Simulation summary

V_O near the a-Al$_{2}$O$_{3}$/β-Ga$_{2}$O$_{3}$($\bar{2}$01) interface, 1.0 Å into the amorphous Al2O3 from interface 2, at a site bonded to 3 Al | TASK (remark: one site in one model; a lower structure may be missing; the same calculation in HSE06 missed its lab check) | ε(+2/0) above the β-Ga$_{2}$O$_{3}$ valence band maximum 3.98 eV